PdPt3Ge2 (Pmc2_1) / r²SCAN+SOC / electronic density of states near the Fermi level (within about 0.4 eV): 0.201 states/eV per atom
Zr2Ta3Si4 (P2_1/c) / rev-vdW-DF2 / electronic density of states near the Fermi level (within about 0.4 eV): 0.358 states/eV per atom
Co2In3 (P-3m1) / DFT-PBEsol / electronic density of states near the Fermi level (within about 0.4 eV): 1.005 states/eV per atom / degree of spin polarisation around E_F: -25.30 % / largest on-site spin moment: 0.356 μB
TaNb3Se3S3 (Pm) / LAK / electronic density of states near the Fermi level (within about 0.4 eV): 0.417 states/eV per atom
TiIrGe (Pnma) / OFR2 / electronic density of states near the Fermi level (within about 0.4 eV): 0.668 states/eV per atom
Sr2Rh4Sn3Sb (C222), Al substituting for Sn (5-fold site), 1 in 9 / HISS / electronic density of states near the Fermi level (within about 0.4 eV): 0.355 states/eV per atom
Fe3CoPtNi3 (Fmmm) / DFT-HSE06 (remark: doubtful: the cell isn't fully relaxed) / electronic density of states near the Fermi level (within about 0.4 eV): 0.271 states/eV per atom / degree of spin polarisation around E_F: -23.76 % / largest on-site spin moment: 3.503 μB
PtNi6AgAl8 (Cmmm), neutral Ni vacancy (site 1 of 3), 32-atom cell / GAM / electronic density of states near the Fermi level (within about 0.4 eV): 0.390 states/eV per atom
K2AgCuF6 (I4/mmm), neutral K vacancy, 30-atom cell / DFT (LDA) (remark: doubtful: the cells may differ in a second way, such as a distortion that only some of them made, so their differences needn't come from the stated change) / electronic density of states near the Fermi level (within about 0.4 eV): 0.291 states/eV per atom
HfTiInN (P-3m1) / r²SCAN+SOC / electronic density of states near the Fermi level (within about 0.4 eV): 0.419 states/eV per atom
AuAg14Zn (Amm2) / DFT-HSE06 / electronic density of states near the Fermi level (within about 0.4 eV): 0.216 states/eV per atom
DyNi2P2 (I4/mmm) / v2-sregTM / electronic density of states near the Fermi level (within about 0.4 eV): 1.099 states/eV per atom / degree of spin polarisation around E_F: -62.53 % / largest on-site spin moment: 4.574 μB
BaAu8Cu4 (C2/m) / N12 / electronic density of states near the Fermi level (within about 0.4 eV): 0.252 states/eV per atom
Hf2TiNi4Ge4 (Immm), neutral Ni-on-Ge antisite defect (Ni(Ge)) (9-fold site), 33-atom cell / DFT-r2SCAN / electronic density of states near the Fermi level (within about 0.4 eV): 0.502 states/eV per atom
RuAsO4 (I4_1md), O-site H (H(O)) (next to 2 As and 1 Ru), 1 in 16 / DFT-HSE06 / electronic density of states near the Fermi level (within about 0.4 eV): 0.172 states/eV per atom
TiTaNi2Al4 (Pmm2) / DFT-HSE06 / electronic density of states near the Fermi level (within about 0.4 eV): 0.432 states/eV per atom
Nb3Mo5CN7 (Pm) / DFT-HSE06 / electronic density of states near the Fermi level (within about 0.4 eV): 0.230 states/eV per atom
Fe3PtPd2 (Cmmm) / DFT-r2SCAN / electronic density of states near the Fermi level (within about 0.4 eV): 0.599 states/eV per atom / degree of spin polarisation around E_F: -55.28 % / largest on-site spin moment: 3.196 μB
Ti3Rh6Sn2Ge (Immm) / HSE12 / electronic density of states near the Fermi level (within about 0.4 eV): 0.176 states/eV per atom / ΔH_mix relative to TiRh2Sn (I4/mmm) and TiRh2Ge (I4/mmm): 5.770 meV per atom
Ba2Nb5O9 (P4/mmm) / r²SCAN+SOC / electronic density of states near the Fermi level (within about 0.4 eV): 0.169 states/eV per atom
full-Heusler HfNi2Sn, Hf-site Ta (Ta(Hf)), 1 in 8 / WC / electronic density of states near the Fermi level (within about 0.4 eV): 0.503 states/eV per atom
Ta3CSe3 (R-3) / HSE06+D3(BJ) / electronic density of states near the Fermi level (within about 0.4 eV): 0.274 states/eV per atom
Ba2Sr3InGa5 (P-6m2), neutral vacant Ga site (Va(Ga)) (3-fold site), 33-atom cell / DFT-r2SCAN / electronic density of states near the Fermi level (within about 0.4 eV): 0.527 states/eV per atom
PtPd3Te8 (C2/m) / HSE06+D3(BJ) / electronic density of states near the Fermi level (within about 0.4 eV): 0.371 states/eV per atom